{"compound": "kappa-phase Zr9Mo4O3", "method": "r2SCAN", "density of states within about 0.4 eV of the Fermi energy [states/eV per atom]": 0.640}
{"compound": "Hf3Cu2Zn3", "space_group": "P-62m", "system": "neutral Cu on the Zn site (CuZn), 24-atom simulation cell", "method": "r2SCAN", "density of states within about 0.4 eV of the Fermi energy [states/eV per atom]": 0.713}
{"compound": "Sr2Au3Ag(010)", "space_group": "Cm", "system": "7.1 Å thick film", "method": "PBEsol", "calculated bandgap [eV]": 0.00}
{"compound": "PdNiGe", "space_group": "P4/nmm", "system": "Pd-site Au (AuPd), 12.5% Au substitution", "method": "vdW-DF-cx", "density of states within about 0.4 eV of the Fermi energy [states/eV per atom]": 0.314}
{"compound": "MgHf2Ir3(110)", "space_group": "P4/mmm", "system": "4.4 Å thick film", "method": "HSE06", "remark": "doubtful: it includes the strain energy of another functional's geometry", "surface energy per unit area [J m⁻²]": 1.88}
{"compound": "Y2Sb", "space_group": "Pnma", "method": "SOGGA", "density of states within about 0.4 eV of the Fermi energy [states/eV per atom]": 1.179}
{"compound": "AuCuIn4", "space_group": "P4/mmm", "system": "neutral vacant Au site (VAu), 24-atom cell, μ_i = μ_i(pure element)", "method": "PBEsol", "defect formation enthalpy ΔH_f [eV]": 1.23}
{"compound": "RaSrHfSnO6", "space_group": "F-43m", "system": "K substituting for Ra, 1 in 4", "method": "PBEsol", "calculated largest energy gap near the Fermi level [eV]": 3.904, "calculated highest occupied to lowest unoccupied eigenvalue gap [eV]": 0.000}
{"compound": "Bi2Sb2Se3Te3", "space_group": "P2/m", "system": "sheet, layer number N = 1", "method": "rVV10", "ionisation energy [eV]": 5.55}
{"compound": "BaAgGaGe2", "space_group": "I-4m2", "method": "LDA", "cell volume per atom [Å³ per atom]": 21.8}
{"compound": "MgCuP(11-20)", "space_group": "P63mc", "system": "7.9 Å thick film", "method": "vdW-DF2", "ionisation energy [eV]": 4.67}
{"compound": "Sr2In3Bi2", "space_group": "C2/m", "system": "(100) surface, 11.2 Å film", "method": "PBEsol", "density of states within about 0.2 eV of the Fermi energy [states/eV per atom]": 0.522}
{"compound": "SrY2Ni4Ga2", "space_group": "C2/m", "system": "neutral vacant Ni site (VNi) (9-fold site), 27-atom simulation cell", "method": "PBEsol", "density of states within about 0.4 eV of the Fermi energy [states/eV per atom]": 0.677}
{"compound": "Rb2NbBr2I4", "space_group": "C2/m", "system": "I-site Te (TeI) (3-fold site), 1 out of 16", "method": "PET-OMAD-S (machine-learned potential)", "substitution energy [eV]": 0.75}
{"compound": "Ti2Pd2GaSb", "space_group": "I-42d", "system": "Ti-site Nb (NbTi), 12.5% Nb substitution", "method": "HSE06", "calculated largest energy gap near the Fermi level [eV]": 0.776, "calculated highest occupied to lowest unoccupied eigenvalue gap [eV]": 0.000}
{"compound": "Nb2IrAl3(10-10)", "space_group": "P63/mmc", "system": "8.9 Å thick film", "method": "HSE06", "remark": "doubtful: it includes the strain energy of another functional's geometry", "surface energy per unit area [J m⁻²]": 1.91}